DFT results

Compound, Symmetry, System, Functional, Remark, "Initial-state Si 2p core-level shift (CLS) in binding energy vs. pristine bulk, mean over 2 atoms 2.5 Å from the defect centre [eV]", Si 2p E_B(defective) − E_B(pristine) in the initial-state picture for an atom 2.6 Å from the defect centre [eV], Si 2p E_B(defective) − E_B(pristine) in the initial-state picture for an atom 2.9 Å from the defect centre [eV], "Initial-state Si 2p core-level shift (CLS) in binding energy vs. pristine bulk, mean over 2 atoms 3.8 Å from the defect centre [eV]", "Initial-state Si 2p core-level shift (CLS) in binding energy vs. pristine bulk, mean over 2 atoms 3.9 Å from the defect centre [eV]", "Initial-state ΔE_B(Si 2p) w.r.t. perfect crystal (avg. of 3 atoms at r = 4.0 Å from defect center, lower-valued of 2 site types at this r) [eV]"
diamond cubic silicon, Fd-3m, "defect pair of F in an interstitial position and a Se substitutional, q = +1", r²SCAN, such values missed their lab check; one k-point can split like atoms by about 0.3 eV; the frozen core may make Si's shifts 10 to 20% too large, 0.95, 0.95, 0.83, 0.40, 0.41, 0.11